Task: estimate the DFT (r2SCAN) result for Sc4CSb2 in #139.
Answer: imaginary part of the interband dielectric function at 0.5 eV 32, imaginary part of the interband dielectric function at 0.75 eV 29, imaginary part of the interband dielectric function at 1 eV 22, imaginary part of the interband dielectric function at 1.25 eV 14, imaginary part of the interband dielectric function at 1.5 eV 7.2 and imaginary part of the interband dielectric function at 2 eV 8.2